r2SCAN run on Ti2Fe2Rh2InAl (P-4m2) finished: formation energy = -0.5 eV per atom
PBEsol run on LiIr2NaO6 (R3) finished: density of states within about 0.2 eV of the Fermi level = 0.573 states/eV per atom
r2SCAN+rVV10 run on graphite (C) (P63/mmc), +1.5% uniaxial strain along [1-100] finished: lattice constant a = 2.484 Å, lattice constant c = 6.660 Å, density = 2.262 g/cm³, mean distance to the nearest neighbour = 1.423 Å, shortest distance from C to its first shell of neighbours = 1.423 Å, longest distance from C to its first shell of neighbours = 1.437 Å; vs experimental value: unstrained C (graphite, P63/mmc): a = 2.456, c = 6.706 Å; unstrained C (hexagonal, P63/mmc): density = 2.25 g/cm³ (293 K)
r2SCAN run on Zn6S3SeTe2 (Cm) finished: calculated smallest direct gap = 1.171 eV
MACE-MPA-0 (machine-learned potential) run on tetragonal CuFeHf2 (P4/mmm) finished: lowest optical phonon at the zone centre (negative if imaginary) = 56.51 cm⁻¹
WC run on Si3Bi4 (P-43m) finished: bulk modulus = 42 GPa
HSE06+D3(BJ) run on monoclinic ReMoTaSe6 (Cm) finished: calculated smallest direct gap = 1.371 eV
MN12-L run on trigonal Mo3NbCN3 (P3m1), +2.4% (0001) biaxial strain finished: density of states within about 0.2 eV of the Fermi level = 0.319 states/eV per atom
r2SCAN+rVV10 run on ZrCrAs (Pnma), on the lattice of ZrCrP finished: magnetic moment = 0.0 μB per atom
PBEsol run on orthorhombic CdLi2SiSe2Te2 (Fmm2) (remark: doubtful) finished: mean electronic relative permittivity = 6.771, long-wavelength refractive index (mean over directions) = 2.602
PBEsol run on AlIn2Sb3 (Imm2), -2% uniaxial strain along [100] finished: density of states within about 0.4 eV of the Fermi level = 0.356 states/eV per atom, uniaxial stress, positive in tension = -3.075 GPa
PET-MAD-S 1.6 (machine-learned potential) run on In4NPSb2 (P3m1) finished: formation energy = 0.0 eV per atom